Calculated properties

Q: What does r2SCAN meta-GGA give for one H atom captured by the Ta monovacancy in tetragonal titanium tantalum nitride (TiTaN₂) [I4₁/amd, No. 141] (remark: not checked against measurements; the real crystal is probably full of vacancies, unlike this ideal one; the lone vacancy reconstructs, with one Ti atom moved from its own site to a site of Ta)?
A: The common logarithm of the vacancy content per matrix atom that puts half of the H in H–vacancy complexes at 100 °C is -12.7, the common logarithm of the vacancy content per matrix atom that puts half of the H in H–vacancy complexes at 400 °C is -7.3 and the common logarithm of the vacancy content per matrix atom that puts half of the H in H–vacancy complexes at 800 °C is -4.8.